DFT results

aluminum antimonide (AlSb), (110) surface plane, 10.9 Å thick by r²SCAN -> specific surface energy 0.66 J m⁻²
HfTi2 [P-6m2], (11-20) surface, 4.7 Å film by PET-OMAD-S (machine-learned potential) -> specific surface energy 1.65 J m⁻²
Cu₂Ge₂La(100) slab [I4/mmm, no. 139], 8.5 Å thick by r²SCAN (remark: doubtful: it includes the strain energy of another functional's geometry) -> specific surface energy 1.45 J m⁻²
ordered Sn₀.₅Si₀.₅O₂(010) slab [Cmmm, no. 65], 13.0 Å thick by GGA-PBEsol (remark: doubtful: it includes the strain energy of another functional's geometry) -> specific surface energy 1.25 J m⁻²
ordered Zr₀.₅Ti₀.₅Si(010) slab [Pmc2₁, no. 26], 10.2 Å thick by LDA -> specific surface energy 2.64 J m⁻²
rutile germanium dioxide(100) slab, 13.3 Å thick by GGA-PBEsol -> specific surface energy 1.06 J m⁻²
MgSiO3 [C2/m], (001) surface, 16.5 Å film by SevenNet-0 (machine-learned potential) -> specific surface energy 1.43 J m⁻²
InGa4P3As2 [Cm], (010) surface, 4.0 Å film by r²SCAN (remark: doubtful: it includes the strain energy of another functional's geometry) -> specific surface energy 0.60 J m⁻²
tungsten diphosphide (WP₂) [Cmc2₁, no. 36], (100) surface plane, 9.5 Å thick by PW91 (remark: doubtful: it includes the strain energy of another functional's geometry) -> specific surface energy 2.37 J m⁻²
AlAs₃Ga₂(100) slab [Imm2, no. 44], 8.1 Å thick by MACE-MPA-0 (machine-learned potential) -> specific surface energy 0.59 J m⁻²
Co₃NiSi₄(001) slab [P2₁, no. 4], 8.9 Å thick by r²SCAN (remark: doubtful: it includes the strain energy of another functional's geometry) -> specific surface energy 1.57 J m⁻²
L12 Fe₃Ni(111) slab [Pm3̄m, no. 221], 4.1 Å thick by GGA-PBEsol (remark: doubtful: it includes the strain energy of another functional's geometry) -> specific surface energy 2.49 J m⁻²
ordered In₀.₈Al₀.₂P₀.₆As₀.₄(112̄0) slab [R3m, no. 160], 8.4 Å thick by PET-OMAD-S+D3(BJ) (machine-learned potential) -> specific surface energy 0.91 J m⁻²
IKMgNiO₆(112̄0) slab [P312, no. 149], 5.2 Å thick by GGA-PBEsol -> specific surface energy 0.60 J m⁻²
Ga2Al2Sb3As [R3m], (11-20) surface, 8.7 Å film by GGA-PBE -> specific surface energy 0.46 J m⁻²
Ga₃Pt₂(0001) slab [P3̄m1, no. 164], 20.9 Å thick by GGA-PBE (remark: doubtful: it includes the strain energy of another functional's geometry) -> specific surface energy 0.97 J m⁻²